Hf3VC4 in Pm-3m was studied in RPA@r2SCAN, where its formation energy referenced to the Fm-3m phases of HfC and VC equals 104.8 meV/atom.